Fe2CoNi intermetallic (Fm-3m, cubic); DFT-PBEsol; a 5.623 Å; mass density 8.567 g/cm3; average distance from each atom to its closest neighbor 2.435 Å; distance from iron to the closest atom in its first coordination shell 2.435 Å; longest center-to-vertex distance in the Fe coordination polyhedron 2.435 Å